Simulation summary

GGA-PBEsol run on ordered WGe₀.₅Si₁.₅ [Pm] finished: unit-cell parameter a = 4.565 Å, lattice parameter b = 4.570 Å, cell parameter along the c axis = 7.915 Å